DFT results

crystal	space group	system	theory	ΔEf [eV]
LaRu2In2B	No. 123	neutral ruthenium monovacancy (VRu), 24-atom cell, μi = μi(pure element)	MACE-MPA-0 (machine-learned potential)	1.33